First-principles data

compound & space group & theory & ΔE$_{f}$ [eV/atom] \\
\hline
orthorhombic Si$_{2}$BP & P222$_{1}$ & r2SCAN+rVV10 & -0.07 \\